amorphous HfO2 with 6.7 OH per nm², reaction [C6H5S]* + Hf(NMe2)4 → NMe2* + [C6H5S]Hf(NMe2)3 (Hf(NMe2)4 = tetrakis(dimethylamido)hafnium) at a full inhibitor layer of benzenethiol (bound by PhSH + OH* → C6H5S* + H2O; 4.2 per nm²), 1.19 nm² cell, gas at 10 Pa by transition-state theory on ωB97M-V//r2SCAN+rVV10 (remark: not checked against measurements; from a constrained structure, not a true saddle; one patch of a glass that a learned potential made; with estimated vibrations) => log10 of the rate constant from the adsorbed state in s⁻¹ at 250 °C -13.6
disordered RuO₂ on Ru(0001) with an OH density of 3.8 nm⁻² (ruthenium native-oxide model), reaction TiCl4 → TiCl3* + Cl*, 10 Pa gas pressure, 1.57 nm² cell by transition-state theory on rev-vdW-DF2//r2SCAN+rVV10 (remark: this method missed its lab check on sticking probabilities; a lower path may exist; a structure isn't fully relaxed; its electronic state is in doubt; one patch of a glass that a learned potential made; the reference surface relaxed to a lower form) => log10 of the rate constant from the adsorbed state in s⁻¹ at 250 °C 4.4
bare W(110), reaction Mo(CO)6 → Mo(CO)5* + CO* at a full inhibitor layer of 1,2,4-triazole (bound by triazole → C2H3N3*; 2.7 per nm²), 1.48 nm² cell, gas at 10 Pa by transition-state theory on rev-vdW-DF2//r2SCAN+rVV10 (remark: not checked against measurements; an unconfirmed saddle; with estimated vibrations) => log10 of the rate constant from the adsorbed state in s⁻¹ at 250 °C 13.0
pristine Ru(0001), reaction Hf(NMe2)4 → Hf(NMe2)3* + NMe2* (Hf(NMe2)4 = tetrakis(dimethylamido)hafnium) at a full inhibitor layer of methanesulfonic acid (bound by MeSO3H → CH3SO3* + ½ H2; 5.7 per nm²), 10 Pa gas pressure, 1.57 nm² cell by transition-state theory on optB88-vdW//r2SCAN+rVV10 (remark: not checked against measurements; a structure isn't fully relaxed; an inhibitor lifts off the surface, over an unknown barrier; from a constrained structure, not a true saddle; includes a rearrangement of the surface; the inhibitors move aside, over an unknown barrier; with estimated vibrations) => log10 of the rate constant from the adsorbed state in s⁻¹ at 250 °C -27.3
SiOCH model surface of methylated a-SiO₂ (2.8 Si-CH₃/nm², 1.4 OH/nm²), reaction APTES → C9H22NO3Si* + H* (by N-H scission, opening one of the surface's Si-O bonds; APTES = (3-aminopropyl)triethoxysilane), 10 Pa gas pressure, 1.45 nm² cell by transition-state theory on rev-vdW-DF2//r2SCAN+rVV10 (remark: this method missed its lab check on sticking probabilities; one patch of a glass that a learned potential made; the slab may have a lower form; with estimated vibrations) => log10 of the rate constant from the adsorbed state in s⁻¹ at 250 °C -1.3
amorphous Si₃N₄ surface with 4.3 NH₂ nm⁻² and 4.3 NH nm⁻², reaction [C5H7O2]* + MoOF4 → F* + [C5H7O2]MoOF3 at a full inhibitor layer of acetylacetone (enol) (bound by Hacac + NH2* → C5H7O2* + NH3; 3.4 per nm²), less one molecule per cell,, 10 Pa gas pressure, 1.16 nm² cell by transition-state theory on rev-vdW-DF2//r2SCAN+rVV10 (remark: not checked against measurements; an unconfirmed saddle; its edge-sharing tetrahedra may be unusually reactive; one patch of a glass that a learned potential made; the slab has a lower form; with estimated vibrations) => log10 of the rate constant from the adsorbed state in s⁻¹ at 400 °C -4.6
amorphous Al₂O₃ with 7.2 OH/nm², reaction O-H* + Hf(NMe2)4 → O-Hf(NMe2)3* + HNMe2 (Hf(NMe2)4 = tetrakis(dimethylamido)hafnium) at a full inhibitor layer of butylphosphonic acid (bound by BuPO3H2 + OH* → PC4H10O3* + H2O; 5.4 per nm²), less one molecule per cell,, 10 Pa gas pressure, 1.11 nm² cell by transition-state theory on HSE06-D3(BJ)//r2SCAN+rVV10 (remark: not checked against measurements; from a constrained structure, not a true saddle; one patch of a glass that a learned potential made; the reference layer relaxed to a lower form; the slab has a lower form; with estimated vibrations) => log10 of the rate constant from the adsorbed state in s⁻¹ at 250 °C -47.9
amorphous Ta₂O₅ with 4.7 OH/nm², reaction [C2H3O2]H* + Ru(EtCp)2 → [C2H3O2]Ru(EtCp)* + EtCpH (Ru(EtCp)2 = bis(ethylcyclopentadienyl)ruthenium) at a full inhibitor layer of acetic acid (bound by AcOH + OH* → C2H3O2* + H2O; 3.9 per nm²), less one molecule per cell,, 10 Pa gas pressure, 1.27 nm² cell by transition-state theory on HSE06-D3(BJ)//r2SCAN+rVV10 (remark: not checked against measurements; from a constrained structure, not a true saddle; one patch of a glass that a learned potential made; the slab has a lower form; with estimated vibrations) => log10 of the rate constant from the adsorbed state in s⁻¹ at 250 °C -13.2